DFT results

| crystal | system | functional | remark | vertical level above valence band of orthorhombic Hf0.5Zr0.5O2 (charge -1 to -2) [eV] | relaxation energy after the vertical transition (charge -1 to -2) [eV] | vertical level above valence band of orthorhombic Hf0.5Zr0.5O2 (charge -2 to -1) [eV] | relaxation energy after the vertical transition (charge -2 to -1) [eV] | mass-weighted displacement ΔQ between the charge states (-1/-2) [amu^½ Å] |
|---|---|---|---|---|---|---|---|---|
| an O vacancy near the interface of orthorhombic Hf0.5Zr0.5O2(100) on amorphous SiO2 | 4.5 Å into the orthorhombic Hf0.5Zr0.5O2 from interface 2, at a site bonded to 1 Hf + 2 Zr | HSE06 | one site in one model; a metastable level; this method missed its lab check | 5.85 | 0.76 | 4.26 | 0.84 | 3.3 |